Calculated properties

Formula, Symmetry, System, Functional, Result
Hf₃Si₂, P4/mbm, +1% biaxial (001) strain at constant perpendicular cell length, r2SCAN, lowest optical phonon frequency at Γ (imaginary shown as negative) 98.02 cm^-1
GaPdRuZr, F-43m, -, HSE06, enthalpy of formation -0.77 eV per atom
B4CO4, I-4, at 5 GPa, PET-OMAD-S (machine-learned potential), isotropic average of the lattice thermal conductivity tensor at 300 K 158.7 W/m·K; κL perpendicular to c at 300 K 164.8 W/m·K; κL along the c axis at 300 K 146.3 W/m·K; directionally averaged lattice thermal conductivity at 300 K without isotope scattering 170.0 W/m·K
Ni₃Nb, Fmmm, -, r2SCAN, lattice parameter a 5.099 Å; length of lattice vector b 5.101 Å; length of lattice vector c 7.415 Å; calculated density 9.264 g/cm³; avg. NN distance rNN 2.549 Å; Ni–neighbour distance averaged over the 12 closest atoms 2.574 Å